We ran DFT-LDA on Y2Au2SO3 in Pm (remark: doubtful: it includes the strain energy of another functional's geometry) and found that its energy of mixing from YAuO2 and YAuS2 in the R-3m structure is 68.61 meV/atom.
When Au2Y2S3O in Pm is calculated with DFT-LDA (remark: doubtful: it includes the strain energy of another functional's geometry), the energy of mixing from YAuO2 and YAuS2 in the R-3m structure is 39.43 meV/atom.